First-principles data

formula & space group & lab value & theory & computed direct band gap [eV] \\
\hline
ordered Ba$_{0.5}$Sr$_{0.5}$Br$_2$ & P2$_1$/m, No. 11 & - & HSE06 & 5.57 \\
NiMn2WO6 & R3 & - & r2SCAN+U & 2.29 \\
zinc blende LiI & - & LiI (NaCl structure, Fm-3m): band gap 6.1 eV & HSE06 & 5.48 \\
yttrium copper oxide YCu$_3$O$_6$ & C2/m, No. 12 & - & HSE06 & 2.66 \\
Lu2BeO4 & I-42d & - & HSE06 & 5.69 \\
beryllium aluminum oxide Be$_2$Al$_6$O$_{11}$ & P2$_1$, No. 4 & - & HSE06 & 7.30 \\
tungsten sulfide W$_4$S$_9$ & R3m, No. 160 & - & HSE06 & 2.04 \\
indium tungsten nitride In$_2$WN$_4$ & Pmma, No. 51 & - & r²SCAN & 0.66 \\